DFT results

Q: What does DFT (PBEsol) give for tetragonal Li4MgTiGa2 [#115]?
A: The magnetic moment is 0.00 Bohr magnetons per atom.

Task: estimate the r2SCAN meta-GGA result for TaW [Fd-3m].
Answer: magnetic moment 0.00 Bohr magnetons per atom

Q: What does r²SCAN+U give for ZrV2O6 [Cm]?
A: The magnetic moment is 0.00 Bohr magnetons per atom.

Q: What does r2SCAN meta-GGA give for triclinic Cu3GaO3 [#1]?
A: The magnetic moment is 0.01 Bohr magnetons per atom.

Q: What does r2SCAN meta-GGA give for rhombohedral Cs4AgBiTe [#160]?
A: The magnetic moment is 0.00 Bohr magnetons per atom.

Q: What does r²SCAN+rVV10 give for rhombohedral Li2Y2Sn2Mo9O24 [#160]?
A: The magnetic moment is 0.00 Bohr magnetons per atom.

Task: estimate the r2SCAN meta-GGA result for cubic TiMnFeAl [#216].
Answer: magnetic moment 0.50 Bohr magnetons per atom

Q: What does r²SCAN+rVV10 give for trigonal ordered Sc0.5In0.5N [#164]?
A: The magnetic moment is 0.00 Bohr magnetons per atom.

Q: What does r2SCAN meta-GGA give for tetragonal TiSn2O4 [#135]?
A: The magnetic moment is 0.00 Bohr magnetons per atom.

Task: estimate the r²SCAN+rVV10 result for orthorhombic CuAuGeSe3 [#45].
Answer: magnetic moment 0.00 Bohr magnetons per atom

Task: estimate the r2SCAN meta-GGA result for orthorhombic Mg3Au [#59].
Answer: magnetic moment 0.00 Bohr magnetons per atom

Q: What does r²SCAN+rVV10 give for monoclinic Cu2HfRuS5 [#14]?
A: The magnetic moment is 0.00 Bohr magnetons per atom.

Q: What does DFT (PBEsol) give for hexagonal Nb2FeC [#194] (remark: the magnetic order is undecided)?
A: The magnetic moment is 0.00 Bohr magnetons per atom.

Q: What does r2SCAN meta-GGA give for tetragonal Ti15CrAl16 [#123]?
A: The magnetic moment is 0.02 Bohr magnetons per atom.

Task: estimate the r²SCAN+rVV10 result for monoclinic Ta3Ni4WTe4 [#10].
Answer: magnetic moment 0.00 Bohr magnetons per atom

Q: What does r2SCAN meta-GGA give for monoclinic NaMgScWO6 [#4]?
A: The magnetic moment is 0.00 Bohr magnetons per atom.

Q: What does r2SCAN meta-GGA give for SrAl3B [P4/mmm]?
A: The magnetic moment is 0.00 Bohr magnetons per atom.

Task: estimate the r²SCANh result for MnVO3-I.
Answer: magnetic moment 0.00 Bohr magnetons per atom

Q: What does r²SCAN+rVV10 give for Ag2InAs [Amm2]?
A: The magnetic moment is 0.00 Bohr magnetons per atom.

Task: estimate the r²SCAN+U result for orthorhombic BiFe3O6 [#33].
Answer: magnetic moment 0.00 Bohr magnetons per atom

Q: What does r2SCAN meta-GGA give for tetragonal LaCu2Au4 [#139]?
A: The magnetic moment is 0.00 Bohr magnetons per atom.

Task: estimate the HSE06 hybrid DFT result for monoclinic MgV2O3 [#12].
Answer: magnetic moment 0.00 Bohr magnetons per atom

Task: estimate the r²SCAN+rVV10 result for orthorhombic ordered RhAs0.8P0.2 [#62].
Answer: magnetic moment 0.00 Bohr magnetons per atom

Q: What does r²SCAN+U give for ilmenite-type manganese titanate?
A: The magnetic moment is 0.00 Bohr magnetons per atom.